With DFT (PBEsol), we obtain for a neutral Fe vacancy in LiFeP (space group P4/nmm) (24-atom cell, from the pure elements) an E<sub>f</sub> of 1.67 eV.

With DFT (PBEsol), we obtain for a neutral Si-on-Ta antisite in TaTi<sub>3</sub>Si<sub>4</sub> (space group Pmmm) (32-atom simulation cell, with respect to the elemental phases) an E<sub>f</sub> of 0.66 eV.

With PW91, we obtain for a neutral Ni vacancy defect in Be<sub>4</sub>NiSi (space group F-43m) (24-atom simulation cell, with respect to the elemental phases) (remark: doubtful: it includes the strain energy of another functional's geometry) an E<sub>f</sub> of 2.75 eV.

With DFT (PBE), we obtain for neutral interstitial Ti in τ-Ti<sub>3</sub>Co<sub>20</sub>B<sub>6</sub> (29-atom simulation cell, with respect to the elemental phases) (remark: doubtful) an E<sub>f</sub> of 1.17 eV.

Calculations on a neutral Pb-on-Ti antisite (site 1 of 2) in CaPbTi<sub>2</sub>O<sub>6</sub> (space group P4mm) (40-atom simulation cell, with respect to the elemental phases) with PET-OMat-S (machine-learned potential) (remark: doubtful: it relaxed to a cell whose proportions differ from the given one's by over 8%) yield an E<sub>f</sub> of 7.78 eV.

With PET-OMat-S (machine-learned potential), we obtain for a neutral Ni vacancy defect (site 1 of 3) in Ti<sub>4</sub>PtNi<sub>3</sub>Si<sub>4</sub> (space group Pm) (24-atom simulation cell, with respect to the elemental phases) an E<sub>f</sub> of 2.07 eV.

With PET-OMAD-S (machine-learned potential), we obtain for a neutral Re vacancy in NbReSi (space group P31m) (27-atom cell, from the pure elements) an E<sub>f</sub> of 0.97 eV.

With MACE-MPA-0 (machine-learned potential), we obtain for a neutral Hf-on-Si antisite (site 2 of 2) in HfZrSi2O8 (space group I-4m2) (36-atom cell, from the pure elements) an E<sub>f</sub> of 1.12 eV.

Calculations on a neutral Ti-on-Al antisite (13-fold site) in Ti<sub>6</sub>Ir<sub>7</sub>Al<sub>16</sub> (space group Fm-3m) (29-atom simulation cell, with respect to the elemental phases) with DFT-LDA (remark: doubtful: it includes the strain energy of another functional's geometry) yield an E<sub>f</sub> of -0.21 eV.

With DFT (PBE), we obtain for a neutral Al vacancy defect (site 2 of 2) in YScIn<sub>2</sub>Al<sub>2</sub>N<sub>6</sub> (space group P3m1) (36-atom simulation cell, with respect to the elemental phases) (remark: doubtful: it includes the strain energy of another functional's geometry) an E<sub>f</sub> of 7.07 eV.

With DFT (PBE), we obtain for a neutral Mo-on-Te antisite (site 1 of 2) in a sheet of MoTe2 (36-atom cell, Te-rich) an E<sub>f</sub> of 4.33 eV.

Calculations on a neutral H interstitial in GaAl4As5 (space group Cm) (30-atom cell, from the pure elements) with DFT (PBEsol) (remark: doubtful: it includes the strain energy of another functional's geometry) yield an E<sub>f</sub> of 1.54 eV.

Calculations on a neutral O interstitial in Hf2S3Te (space group P3m1) (24-atom cell, from the pure elements) with DFT (PBE) (remark: doubtful: it includes the strain energy of another functional's geometry) yield an E<sub>f</sub> of -1.20 eV.

With SevenNet-0 (machine-learned potential), we obtain for a neutral F vacancy defect (2-fold site) in Y<sub>3</sub>SiF<sub>5</sub> (space group P-62m) (27-atom simulation cell, with respect to the elemental phases) an E<sub>f</sub> of 5.27 eV.

Calculations on a neutral H interstitial defect in TiMoCo<sub>6</sub> (space group P-6m2) (24-atom simulation cell, with respect to the elemental phases) with r2SCAN+rVV10 yield an E<sub>f</sub> of 0.03 eV.

Calculations on a neutral Zr vacancy (site 4 of 4) in HfZr7N8 (space group C2/m) (32-atom cell, from the pure elements) with DFT (PBE) (remark: doubtful) yield an E<sub>f</sub> of 2.42 eV.

Calculations on a neutral Ge-on-Si antisite (site 3 of 3) in ordered TiSi<sub>0.75</sub>Ge<sub>0.25</sub> (space group P2/m) (32-atom simulation cell, with respect to the elemental phases) with r2SCAN meta-GGA yield an E<sub>f</sub> of 0.15 eV.

Calculations on a neutral N vacancy in Nb2VCN2 (space group I4/mmm) (30-atom cell, from the pure elements) with PET-OMat-S (machine-learned potential) yield an E<sub>f</sub> of 1.61 eV.

Calculations on a neutral Ga-on-Sc antisite in Sc<sub>2</sub>InGaO<sub>6</sub> (space group P-3m1) (30-atom simulation cell, with respect to the elemental phases) with DFT (PBEsol) yield an E<sub>f</sub> of 3.59 eV.

Calculations on a neutral Te vacancy defect in ordered ZnSe<sub>0.5</sub>Te<sub>0.5</sub> (space group R3m) (28-atom simulation cell, with respect to the elemental phases) with r2SCAN meta-GGA (remark: doubtful: it includes the strain energy of another functional's geometry) yield an E<sub>f</sub> of 2.76 eV.

With r2SCAN+rVV10, we obtain for a neutral Mo vacancy defect in WMoSe<sub>2</sub>Te<sub>2</sub> (space group P-6m2) (-0.75% biaxial epitaxial strain on (0001) (ordered-phase indexing), 24-atom simulation cell, elemental phases as reference) (remark: doubtful: it includes the strain energy of another functional's geometry) an E<sub>f</sub> of 5.47 eV.

With DFT (PBE), we obtain for a neutral H interstitial in ScInAlN3 (space group P3m1) (24-atom cell, from the pure elements) an E<sub>f</sub> of 1.93 eV.

With rev-vdW-DF2, we obtain for a neutral O vacancy defect in H<sub>2</sub>MnO<sub>2</sub> (space group C2/m) (30-atom simulation cell, with respect to the elemental phases) an E<sub>f</sub> of 3.52 eV.

Calculations on a neutral Se vacancy defect in a sheet of SnSSe (36-atom simulation cell, with respect to the elemental phases) with DFT (PBEsol) (remark: doubtful: it includes the strain energy of another functional's geometry) yield an E<sub>f</sub> of 1.62 eV.